First-principles data

* Ba2ScFeO6 (Fm-3m): PBEsol+DMFT largest persistent d-electron local moment in the paramagnet 2.918 μ_B, maximum equal-time d-shell moment 3.178 μ_B
* CoCuSn₆ (R3̄): SevenNet-0 (machine-learned potential) ΔHf -0.02 eV/atom
* MgMnO₃ (Cmcm): PBEsol+U (remark: not the ground state) computed bandgap energy 0.80 eV
* TiNb₃B₄ (Pmm2): GGA-PBEsol ΔHf -0.87 eV/atom
* U3Os2NiAl3 (P-62m): LDA (remark: doubtful: it includes the strain energy of another functional's geometry) ΔHf -0.20 eV/atom
* Rb₂CaMgSb₂ (P4̄m2): GW (G₀W₀@PBEsol) computed direct band gap 1.867 eV
* Sc₈ZrN₆ (R3̄), P = 3 GPa: HSE12s computed bandgap energy 0.00 eV
* Ga₂BNAs₂ (P3m1): r²SCAN mean atomic volume 15.8 Å3/atom
* CoPtNi₃Al₅ (I4mm), +1.5% (001) biaxial strain: r²SCAN mean atomic volume 12.2 Å3/atom
* rutile VO2 (P42/mnm), +1.5% shear strain between [110] and [001]: mBEEF electronic DOS in a window of about ±0.2 eV centered on the Fermi energy 0.447 states/eV per atom, spin polarization near the Fermi level 100 %, largest single-site spin moment (m_max) 1.186 μ_B
* 1T-VTe₂, uniaxial strain ε = +0.5% along [0001]: TM magnetic moment 0.37 μB/atom
* Fe3Au2 (P4/mmm), on the lattice of Fe3Ni2: LDA magnetic moment 1.01 μB/atom